At the HISS level, V_O–S complex near the a-SiO2/a-InGaZnO4 interface, model 2 (depth in a-InGaZnO4 = 1.3 Å, relative to interface 2) (remark: one site in one model; a metastable level in HSE06; the glass itself may hold the carrier; includes a wider rearrangement of the stack; its depth differs with its charge; the same calculation in HSE06 missed its lab check) shows a transition level above valence band of amorphous InGaZnO4 (+2/+1) of 3.55 eV. According to HISS, O vacancy with 2 added H atoms near the amorphous Al2O3/amorphous InGaZnO4 interface (depth in a-Al2O3 = 1.2 Å, relative to interface 1) (remark: one site in one model; one charge is only metastable; the passivant doesn't stay bonded at the defect; includes a wider rearrangement of the stack; its depth differs with its charge; the same calculation in HSE06 missed its lab check) has a transition level above valence band of amorphous InGaZnO4 (+2/0) of 4.37 eV.